Calculated properties

Task: estimate the r2SCAN+rVV10 result for Rb3LaPu2Te6 [C2/m].
Answer: electron effective mass along a 16 mₑ and electron effective mass along the b axis 24 mₑ

Q: What does DFT (r2SCAN) give for Ba<sub>5</sub>Ag<sub>2</sub>Zn [I4/mcm, #140] (remark: metallic, and in good metals electrons carry most of the heat)?
A: The B/G ratio is 2.75, the speed of sound (longitudinal) is 2.30 km/s, the v<sub>t</sub> is 1.14 km/s, the average speed of sound is 1.28 km/s, the Debye temperature θ<sub>D</sub> is 110 K and the minimal lattice thermal conductivity (k<sub>min</sub>) is 0.21 W m-1 K-1.

Q: What does r2SCAN+U give for BaMo<sub>2</sub>O<sub>2</sub>(P<sub>2</sub>O<sub>7</sub>)<sub>2</sub> [P2<sub>1</sub>/c, #14]?
A: The 44 component of the elastic stiffness tensor in Voigt notation is 33.0 GPa, the 55 component of the elastic stiffness tensor in Voigt notation is 36.8 GPa, the 66 component of the elastic stiffness tensor in Voigt notation is 51.7 GPa, the 15 component of the elastic stiffness tensor in Voigt notation is -6.0 GPa, the 25 component of the elastic stiffness tensor in Voigt notation is 5.3 GPa and the 35 component of the elastic stiffness tensor in Voigt notation is -23.5 GPa.

Q: What does DFT (r2SCAN) give for Au3Cd [Pm-3m]?
A: The reflectivity at 450 nm is 54 %, the reflectivity at 550 nm is 62 %, the reflectivity at 633 nm is 79 % and the reflectivity at 650 nm is 84 %.

Task: estimate the r2SCAN+U result for Tl2Nb6VCl18 [R-3].
Answer: formation energy -1.50 eV atom⁻¹

Task: estimate the DFT (r2SCAN) result for hcp Co [P6<sub>3</sub>/mmc, #194].
Answer: Im ε<sub>inter</sub> at ħω = 0.5 eV 21, Im ε<sub>inter</sub> at ħω = 0.75 eV 17, Im ε<sub>inter</sub> at ħω = 1 eV 20, Im ε<sub>inter</sub> at ħω = 1.25 eV 35, Im ε<sub>inter</sub> at ħω = 1.5 eV 38 and Im ε<sub>inter</sub> at ħω = 2 eV 32

Task: estimate the DFT (r2SCAN) result for Sc<sub>4</sub>AuGa<sub>3</sub> [Pmm2, #25].
Answer: density of electronic states at ε<sub>F</sub> 0.64 per eV per atom

Q: What does DFT (r2SCAN) give for BaCa<sub>2</sub>F<sub>8</sub> [C2/m, #12]?
A: The bulk modulus B is 56.1 GPa.

Task: estimate the DFT (r2SCAN) result for Zr3RhIrAuZn3 [P-6].
Answer: Au 5d orbital occupancy per atom 9.7, occupied Au 5d band center relative to the Fermi level -5.30 eV, Zn 3d orbital occupancy per atom 9.9 and occupied Zn 3d band center relative to the Fermi level -7.33 eV

Q: What does DFT (r2SCAN) give for 119Sn Mössbauer spectroscopy of HoCoSn [Pnma, #62]?
A: The Sn isomer shift relative to CaSnO<sub>3</sub> or SnO<sub>2</sub> is 1.61 mm/s, the quadrupole splitting (QS) at the Sn site is -0.48 mm/s, the V<sub>zz</sub>(Sn) is 5.53 ×10²¹ V/m² and the η of the EFG at Sn is 0.57.

Task: estimate the DFT (r2SCAN) result for La<sub>2</sub>Mg<sub>4</sub>NiRh [Amm2, #38].
Answer: V<sub>zz</sub>(Ni) 6.30 ×10²¹ V/m², η of the EFG at Ni 0.32, modulus of the nickel nuclear quadrupole coupling e²Qq/h 24.7 MHz, Ni NQR frequency ν<sub>NQR</sub> (highest line) 12.5 MHz, V<sub>zz</sub>(Rh) 13.0 ×10²¹ V/m² and η of the EFG at Rh 0.66

Q: What does r2SCAN + spin-orbit coupling give for CsK<sub>2</sub>TlCl<sub>4</sub> [P2/m, #10]?
A: The r2SCAN+SOC band gap is 4.20 eV.

Task: estimate the hybrid DFT (HSE06) result for Rb<sub>3</sub>AuSe<sub>2</sub> [R-3c, #167].
Answer: computed smallest direct gap 2.98 eV, bandgap calculated with spin–orbit coupling (SOC) 2.84 eV and computed minimum direct band gap with spin-orbit coupling 2.84 eV

Q: What does r2SCAN+rVV10 give for Cs<sub>6</sub>CdO<sub>4</sub> [P6<sub>3</sub>mc, #186]?
A: The mean Bader basin volume V<sub>Bader</sub> of Cs is 32.1 Å3, the mean Bader basin volume V<sub>Bader</sub> of Cd is 16.9 Å3 and the mean Bader basin volume V<sub>Bader</sub> of O is 17.8 Å3.

Task: estimate the r2SCAN+rVV10 shifted to the HSE06 gap result for Na3Ba2EuBiSb2 [Amm2].
Answer: computed absorption onset energy minus bandgap 0.00 eV, optical absorption edge at 10 μm⁻¹ (direct transitions only) 2.66 eV, direct absorption coefficient at 589 nm 4.5 per μm and ideal PCE at 0.5 μm absorber thickness (direct transitions only) 31.7 %

Task: estimate the DFT (r2SCAN) result for SrIn6Sn [Cmmm].
Answer: Im ε<sub>inter</sub> at ħω = 0.5 eV 181, Im ε<sub>inter</sub> at ħω = 0.75 eV 102, Im ε<sub>inter</sub> at ħω = 1 eV 74, Im ε<sub>inter</sub> at ħω = 1.25 eV 54, Im ε<sub>inter</sub> at ħω = 1.5 eV 32 and Im ε<sub>inter</sub> at ħω = 2 eV 17